With DFT-PBEsol, we obtain for the (0 1 0) surface plane of monoclinic La4Bi2AsN2 (space group #12) (film thickness 6.2 Å) a surface energy of 0.79 J/m2.
Calculations on the (11-20) surface plane of rhombohedral NiAg2Al5 (space group #160) (film thickness 5.7 Å) with DFT-r2SCAN (remark: doubtful: it includes the strain energy of another functional's geometry) yield a surface energy of 1.04 J/m2.
With DFT (LDA), we obtain for the (10-10) surface plane of rhombohedral BaPd2Au (space group #166) (film thickness 8.0 Å) (remark: doubtful: it includes the strain energy of another functional's geometry) a surface energy of 1.29 J/m2.
With PET-OMat-S (machine-learned potential), we obtain for the (1 0 0) surface plane of orthorhombic ordered GaP0.5As0.5 (space group #29) (film thickness 10.2 Å) a surface energy of 0.47 J/m2.
Calculations on the (11-20) surface of ZrNiGe (space group P63mc) (8.1 Å film) with DFT-PBEsol yield a surface energy of 2.31 J/m2.
Calculations on the (10-10) surface plane of beta-TeO3 (film thickness 4.3 Å) with DFT-r2SCAN (remark: doubtful: the cells may differ in a second way, such as a distortion that only some of them made, so their differences needn't come from the stated change) yield a surface energy of 0.79 J/m2.
With HSE12s, we obtain for the (1 0 0) surface plane of tetragonal Ni2ZrGe2 (space group #139) (film thickness 7.6 Å) (remark: doubtful: it includes the strain energy of another functional's geometry) a surface energy of 2.11 J/m2.
Calculations on the (1 1 0) surface plane of orthorhombic Nb3MoRu (space group #63) (film thickness 8.7 Å) with optPBE-vdW (remark: doubtful: it includes the strain energy of another functional's geometry) yield a surface energy of 2.74 J/m2.